LAK on r2SCAN geometries run on low-density a-InGaZnO4 model with ρ = 5.53 g·cm⁻³, O atom (bonded to 3 In and 1 Ga; 3.49 Å from the defect) at an O vacancy (charge 0; the missing O was bonded to 3 In and 1 Ga; nearest metals In at 1.5 Å, Ga at 1.8 Å, In at 2.6 Å, In at 2.7 Å and Ga at 3.2 Å) (remark: such values missed their lab check; a learned potential made the glass; includes a lasting rearrangement of the glass) finished: ¹⁷O quadrupole coupling constant (C_Q) = -2.34 MHz